With MS2, we obtain for a (110) slab of zinc-blende gallium mononitride (9.5 Å slab) an IP of 5.92 eV. As measured, GaN (P63mc) has an ionisation energy of 7.5 eV (p-type; sum of electron affinity and band gap).
With DFT-r2SCAN, we obtain for a (110) slab of ordered Rb0.5Na0.5F (P4/mmm, no. 123) (10.6 Å slab) a mean nearest-neighbor separation of 2.450 Å, a distance between the top and bottom atomic planes of the slab of 8.363 Å and a minimum nearest-neighbour distance of 2.218 Å.
Calculations on Cs6O2ICl (P-6m2, no. 187) with DFT-PBE yield a calculated band-gap energy of 1.71 eV.
Calculations on a Sn-for-Ga substitution in In3GaP2As2 (P-4m2, no. 115) (1 out of 4) with PBE+D3 (remark: doubtful: it includes the strain energy of another functional's geometry) yield an energy of substitution of 0.95 eV.